DFT results

Q: What does DFT-r2SCAN give for the Σ29 (730)[001] symmetric tilt grain boundary in bcc W?
A: The shortest W-W distance is 2.56 Å.

Q: What does DFT-PBEsol give for EuGe2-type strontium digermanide (after r2SCAN structural relaxation)?
A: The mean Fermi velocity is 5.73 ×10⁵ m/s.

Q: What does CCSD(T)//ωB97X-D3(BJ) give for gaseous PhSH (name: benzenethiol)?
A: The vertical ionization energy is 8.43 eV and the adiabatic ionization energy is 8.32 eV.

Q: What does RPBE//rev-vdW-DF2 give for the decomposition of surface-bound BH$_{2}$Cl to surface-bound BH$_{2}$ and chlorine adatom on Rh(111) (remark: not checked against measurements)?
A: The reaction energy (each species adsorbed separately) is -0.26 eV.